## Ca1 Pd2 Sn1(10$\bar{1}$0) surface (P6$_{3}$/mmc), slab thickness = 7.9 Å
DFT (PBEsol) results
theoretical E$_{gap}$: 0.00 eV

## Nb4 Ru1(001) surface (C2/m), slab thickness = 8.5 Å
DFT (r2SCAN) results
theoretical E$_{gap}$: 0.00 eV